DFT results

Al2Mg2Ba2Li2GeSiN8 (P1); DFT (r2SCAN); net magnetization: 0.00 μB/atom